DFT results

According to DD-r2SCAN, Fe at an interstitial site in quartz (silicon(IV) oxide) [P3221, No. 154] (ground-state configuration along the migration path) (remark: not checked against measurements) has a relaxation volume at charge +2, Fermi level at the top of the valence band of 4.3 Å^3 and a ΔV_rel (q = +2, E_F = E_C) of 45.7 Å^3. At the HSE06 hybrid DFT level, a pair made of a B substitutional and O at an interstitial site in germanium (ground-state configuration in each charge state) shows a relaxation volume at charge -1, Fermi level at the top of the valence band of -4.1 Å^3, a ΔV_rel (q = -1, E_F = E_C) of -12.3 Å^3, a biaxial strain coefficient of the defect formation energy ((001) plane, tensile positive), lowest value over all orientations, charge state -1, Fermi energy at the valence-band edge of 15 meV/%, a maximum dE_f/dε over defect orientations for biaxial tensile strain in the (001) plane, q = -1, E_F at the VBM of 29 meV/%, a rate of change of the formation energy with uniaxial-stress tensile strain along [110], q = -1, Fermi energy at the valence band edge, lowest value over orientations of -41 meV/% and a max. dE_f/dε over orientations (uniaxial stress ∥ [110], tensile ε > 0, q = -1, E_F = E_VBM) of 56 meV/%. According to DFT (PBEsol), a pair made of a Ti substitutional and a single vacancy in elemental rhodium (ground-state configuration along the migration path) (remark: a rival form or path lies close; this method missed its lab check) has an Ω_rel of -3.7 Å^3. At the r2SCAN meta-GGA level, a pair made of a Cu atom occupying a Co lattice site and the Co vacancy in CaF2-type cobalt disilicide (ground-state configuration along the migration path) (remark: a rival form or path lies close; not checked against measurements) shows an Ω_rel of -0.9 Å^3. According to r2SCAN meta-GGA, a pair made of a Ga atom occupying an In lattice site and the In vacancy in indium monophosphide (ground-state configuration along the migration path) (remark: this method missed its lab check) has a relaxation volume at charge -3, Fermi level at the top of the valence band of -31.1 Å^3 and a ΔV_rel (q = -3, E_F = E_C) of -72.2 Å^3. At the r2SCAN (VASP) level, Zn_Ru at the ISF on the (111) plane in elemental ruthenium [Fm-3m, No. 225] shows a relaxation volume far from the fault of 0.8 Å^3. According to RPBE, a Li atom occupying a Cu lattice site in theta-copper dialuminide (remark: not checked against measurements) has an Ω_rel of 1.8 Å^3, a strain derivative of the formation energy under tensile biaxial strain in the (001) plane of -26 meV/% and a dE_f/dε (uniaxial stress ∥ [100], tensile ε > 0) of -8 meV/%. At the HSEsol level, interstitial Hf in monoclinic hafnium(IV) oxide [P21/c, No. 14] (ground-state configuration in each charge state) (remark: not checked against measurements) shows a relaxation volume at charge +2, Fermi level at the top of the valence band of 14.0 Å^3, a ΔV_rel (q = +2, E_F = E_C) of 17.6 Å^3, a change in formation energy per unit tensile biaxial strain in the (001) plane for charge state +2 with the Fermi level at the valence band maximum of -165 meV/% and a formation energy change per unit tensile strain under [100] uniaxial stress, q = +2, E_F at the valence band maximum of 0 meV/%.